1. orthorhombic IrAgIn2 [Pmmm, #47]: r2SCAN energy of formation -0.03 eV/atom